Simulation summary

r2SCAN ΔSCF on r2SCAN+rVV10 geometries predicts that a surface As atom (bonded to Ga, and to F and Cl of the adsorbate; 2.0 Å above the adsorbate-free surface's top heavy atom) beside reacted ClF3 (split into Cl (on As), F (on As) and 2 × F (on Ga)) on clean (110) surface of GaAs (coverage 0.74 per nm²) (remark: its lab check passed, but had no case like this; its calibration, in a metal, may not carry over; other products may be lower) has a BE(As 3d5/2) relative to E_vac of the surface prior to adsorption (single-line experimental calibration) of 47.86 eV.